Computed values

Formula, Space group, System, Theory, Remark, Result
Rh2O3(II)-type ferric oxide, -, -2.25% equibiaxial strain in (100), r²SCAN, doubtful, strain energy 10.05 meV per atom
TiTa3B4, Pmm2, uniaxial [001] strain of -1.2%, PET-OMat-S (machine-learned potential), -, strain energy 2.487 meV per atom; axial stress under uniaxial loading (tensile positive) -6.118 GPa
Au7Ag2In2, C2/m, uniaxial [001] strain of +1%, MACE-MPA-0 (machine-learned potential), -, strain energy 0.271 meV per atom; axial stress under uniaxial loading (tensile positive) 0.437 GPa
BeCdHgSe3, P3m1, -1% biaxial strain in the (0001) plane, PBEsol, -, "strain energy 1.402 meV per atom; average in-plane normal stress (+ tensile, − compressive) -0.841 GPa"
Fe2Pt5Ni3, C2/m, uniaxial [010] strain of +1%, MACE-MPA-0 (machine-learned potential), -, strain energy 0.536 meV per atom; axial stress under uniaxial loading (tensile positive) 1.260 GPa
Ni7Mg, Fm-3m, -0.5% equibiaxial strain in (001), PET-OMat-S (machine-learned potential), -, "strain energy 0.353 meV per atom; average in-plane normal stress (+ tensile, − compressive) -1.019 GPa"
BaCrS2, P4/nmm, "biaxially strained by +3% in the (001) plane, cell otherwise fixed", PBEsol, -, "strain energy 19.31 meV per atom; average in-plane normal stress (+ tensile, − compressive) 4.287 GPa"
ZnCdHg4S2Se4, Cm, +4.5% equibiaxial strain in (100), vdW-DF2, -, "strain energy 19.78 meV per atom; average in-plane normal stress (+ tensile, − compressive) 2.286 GPa"
InSb (indium antimonide), -, -1.6% equibiaxial strain in (110), r²SCAN, -, "strain energy 4.730 meV per atom; average in-plane normal stress (+ tensile, − compressive) -1.392 GPa"
pyrite platinum pernitride, -, "biaxially strained by +1.6% in the (001) plane, cell otherwise fixed", PET-MAD-S 1.6 (machine-learned potential), -, "strain energy 10.82 meV per atom; average in-plane normal stress (+ tensile, − compressive) 11.15 GPa"
FeCoPd4Ni10, C2/m, +1% uniaxial strain along [010], EAM (force field), -, strain energy 0.548 meV per atom; axial stress under uniaxial loading (tensile positive) 1.432 GPa
cubic titanium carbide, -, uniaxial [110] strain of -0.5%, MEAM (force field), -, strain energy 0.306 meV per atom; axial stress under uniaxial loading (tensile positive) -1.822 GPa
Pb2ZrSnO6, Pm, +1.5% equibiaxial strain in (001), r²SCAN, -, "strain energy 4.420 meV per atom; average in-plane normal stress (+ tensile, − compressive) 3.511 GPa"
ZrSn2S4Se2, C2/m, +3% equibiaxial strain in (001), r2SCAN+D3(BJ), -, "strain energy 17.97 meV per atom; average in-plane normal stress (+ tensile, − compressive) 3.863 GPa"
ZrTi3Ge2, Fmm2, +0.8% uniaxial strain along [100], SevenNet-0 (machine-learned potential), -, strain energy 0.373 meV per atom; axial stress under uniaxial loading (tensile positive) 0.828 GPa
TiTe3, P4/mmm, +1% biaxial strain in the (110) plane, SevenNet-l3i5 (machine-learned potential), -, "strain energy 1.989 meV per atom; average in-plane normal stress (+ tensile, − compressive) 1.129 GPa"
Fe3CoMn2, C2/m, -1.6% equibiaxial strain in (001), CHGNet 0.3.0 (machine-learned potential), -, "strain energy 3.996 meV per atom; average in-plane normal stress (+ tensile, − compressive) -3.940 GPa"
W2CoAl3, R-3m, +3% equibiaxial strain in (0001), PET-OMAD-S (machine-learned potential), -, "strain energy 32.17 meV per atom; average in-plane normal stress (+ tensile, − compressive) 13.36 GPa"
FeSi (iron monosilicide), Pm-3m, +1% equibiaxial strain in (111), PET-MAD-S 1.6 (machine-learned potential), -, "strain energy 3.095 meV per atom; average in-plane normal stress (+ tensile, − compressive) 4.819 GPa"
GeSb2Te4 (GST124), R3m, shear strain of +0.75% between the [1-100] and [0001] directions, BEEF-vdW, -, strain energy 0.036 meV per atom; shear stress 0.056 GPa
SmYCo, Immm, +0.5% biaxial strain in the (100) plane, MACE-MPA-0 (machine-learned potential), -, "strain energy 0.272 meV per atom; average in-plane normal stress (+ tensile, − compressive) 0.347 GPa"
Ca3CuN2O, P4/mmm, uniaxial [001] strain of +1%, SevenNet-l3i5 (machine-learned potential), -, strain energy 0.653 meV per atom; axial stress under uniaxial loading (tensile positive) 1.331 GPa
Co2Cu5Ni5, C2/m, +1.5% equibiaxial strain in (001), EAM (force field), -, "strain energy 2.681 meV per atom; average in-plane normal stress (+ tensile, − compressive) 2.405 GPa"
Ta2PdS6, C2/m, "biaxially strained by +3% in the (100) plane, cell otherwise fixed", rVV10, -, "strain energy 17.40 meV per atom; average in-plane normal stress (+ tensile, − compressive) 4.491 GPa"